* otherwise hydrogen-covered silicon (110) surface, reaction Ge2H6(g) → GeH3* + GeH3* (dissociative adsorption) at two top atoms that face each other across a trough (bare Si and bare Si), 1.25 nm² cell: r2SCAN+rVV10 interatomic distance of the shorter of the two new Ge-Si bonds after the reaction 2.39 Å, bond length d_Ge–Si in the reaction product (longer of two new bonds) 2.39 Å